COOH(a) → CO(a) + OH(a) at the ZrSi2(021) surface; non-spin-polarized r2SCAN+rVV10//rev-vdW-DF2 in VASP (remark: the same calculation in rev-vdW-DF2 missed its lab check; these minima needn't be the lowest); activation barrier of the forward step, referenced to the local minimum just before the saddle point 0.550 eV; reverse barrier from the local minimum just after the transition state 0.032 eV
reaction IrCp(CO)2* → Ir(CO)2* + (Cp)* on Ir(111) precovered with 5.6 NH per nm², 1.61 nm² cell; harmonic transition-state theory on RPBE//rev-vdW-DF2 (remark: the layer has a lower arrangement that the search missed; the barrier may be too high, as the path starts above the reactants' lowest state; counts from the reactant's rearranged layer; the top may be too high, as its layer is in a higher form than the reactant's; the search may have missed a lower arrangement of the layer; no saddle was found on the path; may be too fast, as any rise to the separated fragments isn't counted); base-10 logarithm of the reaction probability per incident gas molecule at 300 °C, if not blocked by the layer -21.6
Fe at the Ru(0001)/β-Si3N4(0001) coincidence interface, one solute atom per 1.58 nm², matched at 25:3 surface cells, rotated by 30°, Si3N4 strained by 2.6% and 2.6%; DFT-r2SCAN (remark: this method missed its lab check; an idealized interface, with no sites tried inside the Si3N4; the fracture surfaces are metastable; includes a transfer of charge that parted faces wouldn't have); Rice-Wang strengthening energy per solute atom (positive = strengthening, negative = embrittling), solute remaining on the Si3N4 surface 0.37 eV; solute-induced change in the work of separation per unit area, with the solute left on the Si3N4 fracture surface 0.04 J m-2
non-crystalline In-Zn oxide of metal composition In:Zn = 1:2, O atom (neighbours Zn at 1.94 Å (which has 4 O), Zn at 2.03 Å (3 O), In at 2.11 Å (5 O), Zn at 2.22 Å (5 O); 3.25 Å from the defect) at an O vacancy (charge 0; the missing O was bonded to 3 In and 2 Zn; nearest metals Zn at 1.6 Å, In at 1.9 Å, In at 2.4 Å, Zn at 2.4 Å and In at 2.7 Å), 1 eV broadening, energy scale calibrated to ZnO's measured peak; r2SCAN with a full core hole (remark: such values missed their lab check; a learned potential made the glass; includes a lasting rearrangement of the glass); O K-edge absorption threshold (taken at a cross-section of 0.25 Mb) 531.32 eV; centre of gravity of the oxygen K-edge X-ray absorption spectrum over 528–548 eV 538.55 eV; photon energy of the 1st of 2 absorption maxima at the oxygen K edge 534.6 eV; energy position of oxygen K-edge XANES peak 2 of 2 538.9 eV